Simulation summary

| Compound | System | Method | Shortest bond from adsorbate C to surface Rh [Å] |
|---|---|---|---|
| atomic C adsorbed on Rh(111) precovered with 6.0 CO per nm² | 1.01 nm² cell | rev-vdW-DF2 | 1.87 |